Computed values

PBEsol on HSE06 geometries gives Zr on Hf's site next to interstitial O in HfO2 (Pca21) (charge +1, spin 1/2, about C1 symmetry) (remark: this charge is never the stable one; the electron may be partly the host's own) a total net spin on hafnium atoms of 0.00 electrons, a total net spin on oxygen atoms of 1.00 electrons and a total net spin on zirconium atoms of -0.01 electrons.